interstitial H in a stack of monoclinic HfO2(010) between TiN(001) electrodes, 1.7 Å from the electrode's outer plane at interface 1, 9.4×10¹³ per cm² by DFT-PBEsol (remark: one site in one model; includes another atom's leaving its site; includes a wider rearrangement of the stack; not checked against measurements) -> formation energy with EF at the electrode Fermi level, relative to H2 molecules -1.21 eV